BaLaO (space group P4/nmm) was studied in r2SCAN (remark: the magnetic order is undecided), where its largest site-resolved magnetic moment equals 0.13 Bohr magnetons, its saturation magnetisation μ_0M_s equals 0.07 T and its unsigned degree of spin polarisation at E_F equals 15 %.
Within r2SCAN, for the best-conducting or the mean polarisation, Hf6Cu7Zn16 (space group Fm-3m) (remark: above a zero of ε1 at 0.89 eV that is too damped to count) is found to have a lowest plasmon energy for the most conductive or the average polarisation of 14.74 eV.
Within r2SCAN+rVV10, ScAsS (space group Pnma) is found to have a crystal density of 4.67 g/cm³, a formation energy ΔE_cp relative to the most competing phases of 27 meV per atom, an energy of cohesion of 5.01 eV/atom and a density of states at the Fermi energy of 0.01 per eV per atom.
Within r2SCAN, a CaIr2O6(0001) slab (space group P-31m) is found to have an ionization potential (IP) of 5.89 eV.
Within r2SCAN, Au2InGa2 (space group P63/mmc) is found to have a room-temperature resistivity of 12.0 uOhm cm.
Within r2SCAN, a Li2Se2(10-10) slab (space group P63/mmc) is found to have a surface energy of 0.26 J m-2.
BaTe3O8 (space group C2/c) (temperature: 300, mass of: Ba, mass: 87.6) was studied in Boltzmann equation in r2SCAN, with Ba's mass set to 87.6, where its r2SCAN Boltzmann-transport lattice thermal conductivity κ_lat at 300 K, averaged over x, y and z, with the mass of one element artificially changed equals 3.49 W/m-K, its largest principal value of the r2SCAN BTE lattice thermal conductivity tensor at 300 K with the mass of one element artificially altered equals 5.32 W/m-K, its r2SCAN BTE phonon thermal conductivity κ_ph in the direction of poorest heat conduction at 300 K, with one element assigned a different mass equals 2.22 W/m-K, its lattice thermal conductivity anisotropy κ_max/κ_min at 300 K with one element's mass changed (BTE, r2SCAN) equals 2.40, its isotopically pure average lattice thermal conductivity at 300 K (r2SCAN, BTE, one element's mass changed) equals 3.51 W/m-K and its r²SCAN BTE mode-averaged phonon linewidth normalized by frequency at 300 K with mass substitution on one element equals 1.73 %.
Within r2SCAN, IrIn2 (space group Fddd) is found to have a bulk modulus of 123 GPa.